Computed values

r2SCAN+rVV10 predicts that La8SiBi3Te4 (R-3m) has an optical dielectric constant (real part, 633 nm) of 8.4 and an ε″(633 nm) of 6.9.

r2SCAN+U gives Ba2AgNi3F12 (No. 12) a NV (300 K) of 2.2e+20 per cm³, a valence-band separation Ev1 − Ev2 within the VBM spin channel of 0.00 eV and an absolute energy difference between the majority- and minority-spin VBMs of 0.06 eV.

DFT (r2SCAN) predicts that AgMg3(CO3)4 (No. 5) has an avg. Bader charge (Ag) of 1.05 e, an avg. Bader charge (Mg) of 1.78 e, an avg. Bader charge (C) of 2.41 e and an avg. Bader charge (O) of -1.34 e.

DFT (r2SCAN) predicts that Rb6RuF12 (No. 148) has a magnitude of CQ(Ru) of 5.69 MHz and a maximum ruthenium nuclear quadrupole resonance (NQR) frequency of 1.71 MHz.